First-principles data

| formula | space group | system | observed | functional | remark | result |
|---|---|---|---|---|---|---|
| CoFe2 | Fmmm | -3% biaxial strain in the (001) plane, other dimensions held | - | DFT-PBEsol | - | density of states within about 0.2 eV of the Fermi level 0.814 states/eV per atom; mean Fermi velocity 3.534 10⁵ m/s; spin polarisation near the Fermi level -29.03 %; largest spin moment on one atom 2.426 μB |
| Ce2BiO2 | I4/mmm | - | - | DFT-PBEsol | - | energy of formation -2.62 eV/atom |
| YCu | Pm-3m | - | - | BLYP | - | density of states within about 0.2 eV of the Fermi level 0.608 states/eV per atom; mean Fermi velocity 5.709 10⁵ m/s |
| beta-Mg$_3$As$_2$ | - | - | - | DFT-r2SCAN | - | elastic constant C33 101.8 GPa; elastic constant C44 26.90 GPa; Poisson's ratio (Hill average) 0.304; longitudinal speed of sound in a polycrystal 5.179 km/s; transverse speed of sound in a polycrystal 2.746 km/s; elastic Debye temperature 330.3 K |
| monoclinic SiO$_2$ | C2/c, No. 15 | - | SiO2 (α): formation enthalpy = -910.86 kJ/mol (298 K) | revPBE+D3(BJ) | doubtful: it includes the strain energy of another functional's geometry | energy of formation -2.67 eV/atom |
| orthorhombic CsPbClI$_2$ | Pmmm, No. 47 | - | - | DFT-PBE | - | transverse speed of sound in a polycrystal 0.928 km/s; elastic Debye temperature 87.27 K |
| YAgOS | I-4m2 | - | - | SevenNet-0 (machine-learned potential) | - | energy of formation -1.53 eV/atom |
| CdNiCl4 | - | sheet | - | PBE+U | - | largest spin moment on one atom 1.685 μB |
| monoclinic Ag$_4$CuNiSn$_2$ | Pm, No. 6 | - | - | PET-OMat-S (machine-learned potential) | - | energy of formation 0.04 eV/atom |
| CdHgSeTe | R3m | - | - | TPSS | doubtful: it includes the strain energy of another functional's geometry | energy relative to the I-4m2 structure 8.49 meV/atom |
| orthorhombic Ba$_3$ZrHf$_2$O$_9$ | Cmmm, No. 65 | - | - | MACE-MPA-0+D3(BJ) (machine-learned potential) | - | energy of formation -3.57 eV/atom |
| hexagonal ordered Si$_{0.5}$Ge$_{0.5}$ | P6$_3$/mmc, No. 194 | at p = 2 GPa | - | rSCAN | doubtful: it includes the strain energy of another functional's geometry | enthalpy relative to the wurtzite structure 389.2 meV/atom |
| rhombohedral In$_4$SiGe$_3$O$_{14}$ | R-3m, No. 166 | -3% [1-100] uniaxial strain | - | DFT-PBE | - | energy relative to the unstrained cell 6.196 meV/atom; uniaxial stress, positive in tension -6.442 GPa |
| rhombohedral ordered CdS$_{0.5}$Se$_{0.5}$ | R3m, No. 160 | - | - | DFT-PBE | - | volume 28.0 Å³/atom |
| MoN | I4/mmm | - | MoN (phase not stated): band gap = 0 eV (a metal, no gap) | r2SCAN+rVV10 | - | calculated band gap 0.00 eV |
| monoclinic YScSi$_2$O$_7$ | C2, No. 5 | +2% (001) biaxial strain | - | DFT-PBE | - | longest distance from Si to its first shell of neighbours 1.658 Å; strain normal to the (001) plane -2.064 % |